Computed values

DD-r²SCAN gives V(O)-W(Hf) in monoclinic HfO2 [P21/c, #14] (4-fold Hf-coordinated O site, mean distance 2.20 Å, total magnetic moment 1 μB for q = +1 and 2 μB for q = 0) (remark: such barriers missed their lab check, and real ones can be far lower) a classical activation energy for electron capture at charge +1, from the CC diagram of 0.79 eV and a non-radiative electron-capture barrier by Marcus theory, starting from charge state +1 of 0.74 eV.
DD-r²SCAN gives F(i)-Cl(C) in 4H-SiC [P63mc, #186] (h configuration on the C sublattice, M(q = 0) = 0 μ_B, M(q = -1) = 1 μ_B, with the q = 0 state metastable) (remark: a lower electronic state was found; the carrier changes its orbital on the way; from an extrapolated curve; such barriers missed their lab check, and real ones can be far lower) a classical activation energy for electron capture at charge 0, from the CC diagram of 0.00 eV.
r²SCAN gives Rh(Hf) in HfZrO4 [Pc, #7] (total magnetic moment 0 μB for q = -1 and 1 μB for q = -2) (remark: the host also self-traps holes; such barriers missed their lab check, and real ones can be far lower) a classical activation energy for hole capture at charge -2, from the CC diagram of 0.72 eV and an E_b (Marcus), hole capture, q = -2 of 0.49 eV.